Calculated properties

r2SCAN+rVV10 gives AgInS2 [Pna21] a G of 14 GPa and a Young's modulus of 38 GPa.
DFT (r2SCAN) gives TmFeH4 [Cmcm] a G of 66 GPa and a Young's modulus of 167 GPa.